Simulation summary

uncovered Pt(110) substrate, recoil ejection of Pt from the surface, kick along the outward normal to the Pt atom, which has 7 Pt-Pt bonds to the surface and is outermost, 0.87 nm² cell at 0 K by r²SCAN+rVV10 on r²SCAN geometries (remark: the same calculation in r2SCAN missed its lab check on differences between elements' cohesive energies; r2SCAN probably overstates the slab's magnetism) → unrelaxed removal energy of neutral Pt (all atoms fixed) 6.49 eV
cubic gallium arsenide (F-43m), Ni_Ga at the As core of the vacancy-type Frank partial, Burgers vector 1/3⟨111⟩, line along ⟨110⟩, fault plane (111), lowest core structure found, one defect per 16.0 Å of line by r2SCAN (remark: not checked against measurements; includes the potential of a charged line, which depends on the cell) → ε(+1/0) − E_VBM,bulk at the core 0.13 eV, ε(0/-1) − E_VBM,bulk at the core 0.42 eV
4H-silicon carbide (P6_3mc), vanadium on the silicon site next to the carbon vacancy, 4H polytype, charge +1, spin 1, on the hexagonal site of C and the hexagonal site of Si, about C3v symmetry, nucleus: Si with 4 C at 1.88 to 1.89 Å, 3.28 Å from the atom with the most spin, mean of 3 alike by HSE06 (remark: the isotropic part lacks core polarization) → ²⁹Si principal hyperfine coupling constant (smallest in magnitude) -7.90 MHz, ²⁹Si hyperfine parameter A_2 (principal values ordered by magnitude) -7.96 MHz, ²⁹Si HF tensor principal value A_ii (largest in magnitude) -10.3 MHz
substitutional chlorine impurity (Cl_O) in amorphous InGaZnO4 prepared by melt quenching at 3 K/ps by HSE06 (remark: a learned potential made the glass; not checked against measurements; some of the neutral vacancies are shallow in r2SCAN, and may ionise in a larger cell) → standard deviation over sites of the Fermi level, counted upwards from the conduction band minimum, at which the ion takes two electrons and parts into a neutral O vacancy and a distant ion (charge +1) 0.23 eV